formula	symmetry	system	method	result
Au7Pb	Fm-3m	-	DFT-r2SCAN	crystallographic density Dx 17.55 g/cm³; mean nearest-neighbor separation 2.982 Å; lattice parameter a 8.436 Å; avg. NN distance at the Au site (12 neighbors) 2.982 Å
Ge2Sn2STe3	Pmmm	-	DFT-r2SCAN	crystallographic density Dx 5.995 g/cm³; mean nearest-neighbor separation 2.961 Å; lattice parameter a 4.250 Å; cell length b 6.117 Å; c 8.498 Å; avg. NN distance at the Ge site (6 neighbors) 3.023 Å
Mn2IrRu2PtAl2	P-4m2	-	DFT-r2SCAN	crystallographic density Dx 11.49 g/cm³; mean nearest-neighbor separation 2.598 Å; lattice parameter a 4.256 Å; c 6.010 Å; avg. NN distance at the Ru site (8 neighbors) 2.605 Å
TaBi2	Pnma	-	DFT-r2SCAN	crystallographic density Dx 13.37 g/cm³; mean nearest-neighbor separation 2.993 Å; lattice parameter a 8.024 Å; cell length b 3.861 Å; c 9.605 Å; avg. NN distance at the Ta site (9 neighbors) 3.087 Å
NaCu2SbS4	I-42m	-	DFT-r2SCAN	crystallographic density Dx 3.836 g/cm³; mean nearest-neighbor separation 2.379 Å; lattice parameter a 5.804 Å; c 10.28 Å; avg. NN distance at the Na site (4 neighbors) 2.684 Å
MgLi2SiS2Se2	Pm	Pm order with 58% unlike pairs	DFT-PBEsol	crystallographic density Dx 2.784 g/cm³; mean nearest-neighbor separation 2.286 Å; lattice parameter a 6.815 Å; cell length b 7.812 Å; c 6.900 Å; interaxial angle β in the conventional cell 110.5 deg
W2CrTe4Se2	P3m1	spins alternating (10-10) planes	r2SCAN+rVV10	crystallographic density Dx 8.438 g/cm³; mean nearest-neighbor separation 2.650 Å
Ba2IrAl	R3m	-	DFT-r2SCAN	crystallographic density Dx 5.493 g/cm³; mean nearest-neighbor separation 2.954 Å; lattice parameter a 4.360 Å; c 27.20 Å; avg. NN distance at the Ir site (3 neighbors) 2.517 Å